Hf<sub>2</sub>ZrGeO<sub>8</sub> (I-4, #82); MACE-MPA-0 (machine-learned potential); formation enthalpy: -3.19 eV per atom
YAuOS (R-3m, #166); LDA (remark: doubtful: it includes the strain energy of another functional's geometry); formation enthalpy: -2.02 eV per atom
titanium platinum telluride (Ti<sub>6</sub>PtTe<sub>2</sub>) (P-62m, #189); r2SCAN; formation enthalpy: -0.63 eV per atom
iron thallium germanide (Fe<sub>6</sub>TlGe) (P4/mmm, #123); PBEsol; formation enthalpy: 0.13 eV per atom
HfSnO (P3m1); MACE-MPA-0 (machine-learned potential) (remark: doubtful: it relaxed to a cell whose proportions differ from the given one's by over 8%); formation enthalpy: -1.56 eV per atom
BaSrLaNbO<sub>6</sub> (Cm, #8); GAM (remark: doubtful: it includes the strain energy of another functional's geometry); formation enthalpy: -2.64 eV per atom
AuCuInGaTe2Se2 (P1); WC (remark: doubtful: it includes the strain energy of another functional's geometry); formation enthalpy: -0.28 eV per atom
Li2SiSSe2 (Cmc21); PBEsol; formation enthalpy: -0.93 eV per atom
Hf-Pt-Al compound HfPtAl (P6<sub>3</sub>/mmc, #194); HSE06; formation enthalpy: -1.05 eV per atom
K2RbI3 (P-3m1); SevenNet-l3i5+D3(BJ) (machine-learned potential); formation enthalpy: -1.75 eV per atom
MgCdZn2Se3S (Cm); PBEsol; formation enthalpy: -0.80 eV per atom
Y<sub>2</sub>C (yttrium hypocarbide) (P-3m1, #164); LDA+SOC (remark: doubtful: it includes the strain energy of another functional's geometry); formation enthalpy: -0.28 eV per atom
RbCdIrI<sub>2</sub>Br<sub>2</sub>Cl<sub>2</sub> (P1, #1); r2SCAN; formation enthalpy: -1.08 eV per atom
Sc<sub>4</sub>Te<sub>3</sub>SeS<sub>3</sub> (C2, #5); PET-OMAD-S+D3(BJ) (machine-learned potential); formation enthalpy: -1.57 eV per atom
lanthanum rhodium phosphide (LaRhP) (P-6m2, #187); PET-OMAD-S (machine-learned potential); formation enthalpy: -1.25 eV per atom
Ca-Cu-Sn compound CaCu<sub>2</sub>Sn<sub>2</sub> (C2/m, #12); BLYP; formation enthalpy: -0.27 eV per atom
ScNi4Cd (F-43m); WC; formation enthalpy: -0.40 eV per atom
Zr<sub>3</sub>S<sub>4</sub>Se<sub>2</sub> (P3m1, #156); HSE06+D3(BJ) (remark: doubtful: it includes the strain energy of another functional's geometry); formation enthalpy: -1.73 eV per atom
Ti-Au-Al compound TiAu<sub>2</sub>Al (P6<sub>3</sub>/mmc, #194); r2SCAN+SOC; formation enthalpy: -0.46 eV per atom
Cr-Cu compound CrCu<sub>5</sub> (Cmmm, #65); r2SCAN (remark: not the ground state); formation enthalpy: 0.11 eV per atom
osmium palladium phosphide (OsPdP) (F-43m, #216); PET-OMat-S (machine-learned potential); formation enthalpy: -0.22 eV per atom
Ta-Mo compound TaMo<sub>2</sub> (Fd-3m, #227); SOGGA; formation enthalpy: 0.05 eV per atom
Zn4GaGe (Pmmm); LDA (remark: doubtful: it includes the strain energy of another functional's geometry); formation enthalpy: 0.12 eV per atom
Co-Ta-Al compound Co<sub>2</sub>TaAl<sub>3</sub> (Cmmm, #65); PET-OMat-S (machine-learned potential); formation enthalpy: -0.26 eV per atom